DFT results

A Ge atom (bonded to 2 O at 1.76 to 1.98 Å and 2 Ge at 2.42 to 2.45 Å; 2.4 Å from the defect's centre; 1.0 Å into the Ge from the interface) at interstitial H (charge +1; 1.0 Å into the amorphous GeO2 from the interface) in a stack of GeO2/Ge(001) was studied in HSE06 hybrid DFT (remark: one small model of the interface), where its ground-state IAO charge of Ge equals 0.83 e.